DFT results

At the ωB97M-V without VV10//ωB97X-D3(BJ) level, gaseous W(C2H4)(CO)5 (name: pentacarbonyl(ethylene)tungsten) (remark: not checked against measurements) shows an orientationally averaged static electronic polarizability of 22.9 Å^3. At the DFT (r2SCAN) level, C at the (11-23)[1-100] symmetric tilt grain boundary in hcp Ru (most stable site, one solute atom per 0.83 nm²) shows a nearest Ru neighbor distance of the C solute of 1.99 Å, a Bader partial charge of the C impurity atom of -0.81 e and a V_Voronoi of the C solute of 9.7 Å^3. According to r2SCAN+rVV10//rev-vdW-DF2, the reaction Hdmap* → dmap* + H* on Ni/Si-terminated NiSi(010) (axes b < a < c) (Hdmap: 1-dimethylamino-2-propanol, dmap: 1-dimethylamino-2-propoxide) (remark: not checked against measurements) has a reaction energy with each species adsorbed separately of -1.50 eV. At the r2SCAN with HSE06 band edges level, a Cu atom occupying a Hf lattice site in o-HfO2 (space group Pca2_1) (remark: such peaks were too low in GaN; this method missed its lab check on levels) shows an emission maximum assuming radiative hole capture by a center of charge -3 of 2.30 eV. At the rev-vdW-DF2 level, the reaction Pt(CH3)2(Cp)* → Pt(CH3)(Cp)* + CH3* on Si-terminated PtSi(011) (axes b < a < c) (remark: this method missed its lab check; the barrier may be far too high, as the path may not begin at the reactant's lowest pose) shows an Ea from the adsorbed reactant of 0.75 eV. At the rev-vdW-DF2 level, SiCl3N(CH3)2/TaSi2(10-12) (Si-terminated) shows an internal C-N bond length of the adsorbate of 1.48 Å, an internal N-Si bond length of the adsorbate of 1.75 Å and a largest Si-Cl bond length inside the adsorbate of 2.05 Å. At the r2SCAN-D4//ωB97X-D3(BJ) level, the gas-phase reaction Ru(C2H5)Cp(CO) + cyclo[NHSiH2NHSiH2] → RuH(cyclo[NSiH2NHSiH2])(C2H5)Cp(CO) (second reactant: a molecular model of a silazane ring of two Si; surface modeled: silicon nitride) (remark: not checked against measurements; a structure keeps a stray imaginary mode; a species has a lower, rearranged form) shows a ΔHr(T = 298 K) of 34.0 kJ mol⁻¹. According to DFT (r2SCAN), an O atom (bonded to 4 In; 2.83 Å from the defect) at an O vacancy (charge 0; the missing O was bonded to 3 In; nearest metals In at 1.7 Å, In at 2.0 Å, In at 2.6 Å, Zn at 3.3 Å and In at 3.6 Å) in amorphous 3:1:1 indium-gallium-zinc oxide (remark: such values missed their lab check; a learned potential made the glass) has a C_Q(¹⁷O) of 3.58 MHz and an asymmetry ηQ of the quadrupole coupling tensor of 0.17. According to r2SCAN+rVV10, a short-circuited CoSi2(111)/Al0.67Sc0.33N(0001)/CoSi2(111) capacitor with a wurtzite film and Si-terminated electrodes (8 cation planes thick, ordered alloy with zigzag chains of the rarer cation, fluorite-type CoSi2 strained to fit the film, abrupt single-domain model) (remark: not checked against measurements) has an average out-of-plane polar cation–anion displacement in the bulk of 0.50 Å. At the CCSD(T)//ωB97X-D3(BJ) level, the electron-induced cleavage of a free SnCl(OH) molecule into neutral SnCl, the OH⁺ fragment ion and 2 outgoing electrons (remark: not checked against measurements) shows a thermochemical onset at 0 K of 16.97 eV. At the ωB97X-D3(BJ) level, the gas-phase oxidative addition of SiH4 to Ir(Me-amd)(CO) to give IrH(Me-amd)(SiH3)(CO) (Me-amd: N,N'-dimethylacetamidinate) shows a ΔSr(T = 298 K, P = 1 bar) of -150.4 J/(mol K) and a zero-point energy difference (products minus reactants) of 8.6 kJ mol⁻¹. At the HSE06 ΔSCF on r2SCAN+rVV10 geometries level, a C atom (in C4F5; bonded to 2 F and C, and to C of the surface) of reacted hexafluorobutadiene (split into C5H3F5 (with CH3 from the slab, with no bond to the surface) and F (on Si)) on amorphous SiO2 with 4.1 Si-CH3 per nm² (coverage 0.69 per nm²) (remark: its lab check passed, but had no case like this; one small patch, and a learned potential made the glass; other products may be lower) shows a C 1s core-level binding energy (CLBE, from the surface's pre-adsorption vacuum level, aligned to one measured peak) of 295.92 eV. According to r2SCAN-D4/SMD//B3LYP-D4, the transformation of Nb(O)(OH)2(ONb(O)(OH)2) into Nb(O)F(OH)2 and Nb(O)(OH)3 by reaction with HF under aqueous conditions (1 M undissociated species in pure water, implicit solvent only) (remark: checked against only a few measurements; the continuum hydrates HF too weakly) has a change in Gibbs energy on reaction at 25 °C of -32.3 kJ mol⁻¹. According to hybrid DFT (HSE06), substitutional defect Ge_S in an unsupported 1T-SnS2 sheet one monolayer thick (remark: the same atoms are lower as another defect; one charge is never the lowest in HSE06 (negative U); such values missed their lab check) has a (+2/+1) charge transition level above the VBM of 1.21 eV, a (+2/+1) charge transition level below the CBM of 1.32 eV, a (+2/+1) charge transition level relative to the vacuum level of -6.24 eV, a (+1/0) charge transition level above the VBM of 0.97 eV, a (+1/0) charge transition level below the CBM of 1.55 eV and a (+1/0) charge transition level relative to the vacuum level of -6.47 eV. According to RPBE on r2SCAN geometries, Cu solute in Al3Sc (space group Pm-3m) (chemical-potential range limited by precipitation of the pure elements or by vacancies forming spontaneously, without other compounds as competing phases) (remark: the same calculation in r2SCAN missed its lab check) has a Q (V_Al mechanism, equilibrium, Al-rich, from the most stable site) of 2.42 eV and an activation energy for Al-vacancy-mediated diffusion at equilibrium under Sc-rich conditions, referenced to the most stable site of 1.83 eV. According to r2SCAN+rVV10//rev-vdW-DF2, the reaction CHNH2* → CHNH* + H* on Mo(110) (remark: not checked against measurements) has a reaction energy with each species adsorbed separately of -1.28 eV. According to HSE06-D3(BJ)//r2SCAN+rVV10, the etch step Cl2(g) → Cl (held as an anion, near the surface but with no covalent bond to it) + Cl (on a further Si and a further Si), with the surface's Si-Si parted (the first reaction of Cl2 near the Ge-Si back bond of (*Si)2(*SiCl)GeCl; Ge in place of the reacting Si atom) on Si(100)-(2×1) surface with every surface dimer terminated by one Cl per atom (simulation cell with a 1.18 nm² cross-section parallel to the surface) (remark: r2SCAN+rVV10 missed its lab check on barriers; another bond may react more easily) has an energy barrier from the adsorbed state of 0.99 eV, a ΔETS (relative to the separated reactants) of 0.79 eV, an Ea,rev of 0.31 eV and an overall activation barrier (maximum energy increase from any state to a subsequent one) of 0.99 eV. According to r2SCAN+rVV10 on r2SCAN geometries, an extra Rh atom in hydrogenated amorphous silicon carbonitride (SiCN:H) with 39% H (charge 0, mean over cells' lowest sites) (remark: not checked against measurements; the glass is a bond-switching model) has a heat of solution relative to bulk Rh of 1.76 eV and a solution energy relative to a free Rh atom of -4.03 eV. At the harmonic transition-state theory on optB88-vdW//rev-vdW-DF2 level, the reaction MoO2* → MoO* + O* on Si-terminated tetragonal MoSi2(112) precovered with 12.1 O per nm² (1.24 nm² cell) (remark: the same calculation in rev-vdW-DF2 missed its lab check on clean surfaces' barriers; the surface itself rearranges; the layer rearranges into a higher form than its reference, and a lower one may exist; the layer has a lower arrangement that the search missed; may include a further rebuilding of the surface) shows a log10(k1/s⁻¹), forward step, T = 200 °C of 0.1, a log10(k1/s⁻¹), forward step, T = 300 °C of 2.3 and a log10(k1/s⁻¹), forward step, T = 400 °C of 3.9. At the harmonic transition-state theory on rev-vdW-DF2 level, *CH2CHCH2 + *O → *CH2CHCH + *OH on Ir(211) (remark: this method missed its lab check on barriers) shows a base-10 logarithm of the per-site forward rate constant in s⁻¹ at 200 °C and unit coverages of -4.2, a base-10 logarithm of the per-site forward rate constant in s⁻¹ at 300 °C and unit coverages of -1.2, a base-10 logarithm of the per-site forward rate constant in s⁻¹ at 400 °C and unit coverages of 0.9 and a 300 °C reverse rate constant per site at unit coverages, log10(k/s⁻¹) of 0.9. According to B3LYP-D4/C-PCM, the aqueous-phase hydrolysis of the Si-O linkage by H3O⁺ in the Si(OSiH3)(OH)2-OSiH3 cluster representing SiO2 (plus 3 explicit H2O, etchant conc. 1 M, proceeding associatively) (remark: this method missed its lab check; probably too high, as the hydronium must stay beside the bond) has a free energy difference at 25 °C between the two points that fix the ωB97M-V barrier (upper minus lower) of 96.6 kJ mol⁻¹. According to HISS, interstitial H in Si2N2O (space group Cmc21) (net spin 0 μB at charge +1 and 1 μB at charge 0) (remark: a lower electronic state was found; one charge is never the lowest (negative U); the carrier changes its orbital on the way; one vibration describes it poorly; such barriers missed their lab check, and real ones can be far lower) has an Eb,p (classical, CC diagram, q = 0 before capture) of 0.08 eV. According to hybrid DFT (HSE06), an Ag atom occupying a Sn lattice site in cassiterite (SnO2) (lowest-energy configuration for each charge state) (remark: not checked against measurements) has a P_min (q = +1, EF at VBM), lowest principal value of the elastic dipole tensor Pij (P > 0 for expansion) of -7.5 eV, a middle principal elastic dipole moment at charge +1, Fermi level at VBM (sign convention: positive expands the crystal) of -3.5 eV and a largest elastic dipole eigenvalue at charge +1, Fermi energy at the valence-band maximum (positive if the lattice expands) of -2.3 eV. At the r2SCAN+rVV10 level, octafluorocyclobutane adsorbed on hydroxylated α-Al2O3(0001), with 15.3 bridging OH per nm² (non-dissociative adsorption, θ = 0.73 nm⁻²) shows an E_def(surface) of 0.00 eV, an E(adsorbate in adsorbed geometry) − E(relaxed free adsorbate) of 0.01 eV, an interaction energy (E_int) of the distorted fragments, adsorbate and surface of -0.47 eV and a ΔEc,nl on adsorption (nonlocal dispersion term) of -0.29 eV. At the r2SCAN+rVV10 level, wurtzite GaN with Be on 16.7% of the cation sites and Si on 16.7% of the cation sites (stress-free, one quasi-random Ga32Be8Si8N48 cell) shows an effective coordination number around Ga of 3.9, a mean bond distance of Ga to its bonded neighbours of 1.930 Å, an effective coordination number around Be of 3.6, a mean bond distance of Be to its bonded neighbours of 1.774 Å, an effective coordination number around Si of 3.9 and a mean bond distance of Si to its bonded neighbours of 1.766 Å. According to r2SCAN-D4//ωB97X-D3(BJ), gaseous GaH3(py) (name: trihydrido(pyridine)gallium) (remark: not checked against measurements) has a vertical ionisation energy (VIE) of 9.13 eV, an adiabatic IE of 8.26 eV, a VEA of 0.30 eV, an adiabatic electron affinity of 0.73 eV and a VDE (anion) of 0.91 eV. According to PBE0-D3(BJ), the gas-phase reaction ReCp(CO)2(PMe3) → ReCp(CO)(PMe3) + CO (remark: not checked against measurements; a ground state's spin is unsure) has a bond dissociation enthalpy (BDE) at 298 K of 328.8 kJ mol⁻¹ and a reaction entropy change at 298 K, 1 bar of 166 J/(mol K). According to scalar-relativistic r2SCAN, a free pair of neutral iodine and hafnium atoms (positive sign corresponds to δ+ on Hf, lowest electronic state obtained) has a net electric dipole at a pair distance of 1.5 Å of 0.63 D, a net electric dipole at a pair distance of 1.6 Å of 1.33 D, a net electric dipole at a pair distance of 1.8 Å of 1.04 D, a net electric dipole at a pair distance of 2 Å of 0.42 D, a net electric dipole at a pair distance of 2.2 Å of 0.01 D and a net electric dipole at a pair distance of 2.4 Å of 0.06 D. According to HSE06 on r2SCAN geometries, an In atom (bonded to 6 O; 3.00 Å from the defect) at interstitial H (charge +1; as a hydroxyl; nearest metals Ga at 2.3 Å, Ga at 2.3 Å, Zn at 2.5 Å, In at 2.9 Å and In at 3.0 Å) in a-InGaZnO4 at a low density of 5.53 g/cm³ (remark: such values missed their lab check, which had only other elements; a learned potential made the glass; includes a lasting rearrangement of the glass; the sign means little, as η is near 1) has a QCC C_Q for In-115 of 109 MHz. According to harmonic transition-state theory on RPBE//rev-vdW-DF2, the elementary step SiI* → I* + Si* on the Si-terminated CoSi2(111) slab has a log10(k1/s⁻¹), forward step, T = 200 °C of 5.3, a log10(k1/s⁻¹), forward step, T = 300 °C of 6.7, a log10(k1/s⁻¹), forward step, T = 400 °C of 7.6 and a 300 °C reverse rate constant per site at unit coverages, log10(k/s⁻¹) of 7.2. According to PBE0-D3(BJ) on r2SCAN+rVV10 geometries, the reaction Si-Si + HF → Si-F + H-Si of one molecule with one Si-Si bond in Si52N56H16 model of Si-rich a-SiN:H with 13% hydrogen content (minimum from a search over such bonds) (remark: the same calculation in r2SCAN+rVV10 missed its lab check on reaction energies; the glass is a bond-switching model) has an energy of the product minus that of the free molecule plus the empty glass of -1.59 eV. According to r2SCAN+rVV10, an isolated Re atom on suspended single-layer h-BN containing a hexavacancy whose 6 edge atoms are each passivated by one H (remark: this method missed its lab check; the path didn't fully converge; a second code binds it more weakly) has a saddle-point energy for permeation relative to the free atom of -0.22 eV.